Simulation summary

Task: estimate the RPBE result for Mg segregant at the Σ3 (111)[1-10] STGB in bcc Mo (Γ = 1/0.69 atoms/nm²) (remark: the same calculation in r2SCAN missed its lab check).
Answer: segregation energy from a substitutional site in bulk Mo (negative if bound) (most stable site) -0.57 eV